First-principles data

Task: estimate the HSE result for substitutional In on the Hf site (In_Hf) in polar orthorhombic hafnia in #29 (charge +1, spin 1, about C1 symmetry, nucleus: Hf with 7 O at 2.04 to 2.21 Å, 2.18 Å from the atom with the most spin) (remark: a lower, rearranged state exists; the electron may be partly the host's own; the isotropic part lacks core polarization).
Answer: A_iso(¹⁷⁷Hf) -9.81 MHz and dipolar ¹⁷⁷Hf hyperfine coupling constant T (A∥ = a_iso + 2T) -0.35 MHz